First-principles data

Compound & Symmetry & System & Method & Remark & Sc 2p core-level shift with respect to Sc_Si in the -1 charge state [eV] \\
\hline
4H-SiC & P63mc & B on C's site next to Sc on Si's site, 4H polytype, charge 0, on the C site with 4 Si at 1.88 to 1.90 Å and the Si site with 4 C at 1.88 to 1.89 Å, atom: Sc with 3 C at 2.12 to 2.17 Å and 1 B at 2.22 Å, part of the defect & PBEsol ΔSCF on r²SCAN geometries & such values missed their lab check, which had only other elements & 1.06 \\